Calculated properties

r2SCAN+U (U by linear response) run on monoclinic AsCuFeO5 (C2/c, #15), element: Fe finished: r2SCAN+U band gap (on-site term only, from r2SCAN linear response) = 3.08 eV
r2SCAN+U (U by linear response) run on orthorhombic Cl6CrMn2 (Pnnm, #58), element: Cr finished: r2SCAN+U band gap (on-site term only, from r2SCAN linear response) = 4.00 eV